formula	space group	case	functional	remark	quadrupole coupling eQVzz/h of ²³Na [MHz]	net spin on the atom (in its Voronoi cell) [electrons]
MgO	Fm-3m	N on O's site next to Na on Mg's site, charge +1, spin 1/2, about Cs symmetry, nucleus: Na with 5 O at 2.20 to 2.23 Å and 1 N at 2.70 Å, part of the defect, 2.7 Å from the atom with the most spin	PBEsol on HSE06 geometries	this charge is never the stable one	5.35	0.000